diamond (C), nickel interstitial (Ni_i); DD-RSH-CAM; closest nickel–carbon distance, charge state +1: 1.71 angstrom; closest nickel–carbon distance, charge state 0: 1.73 angstrom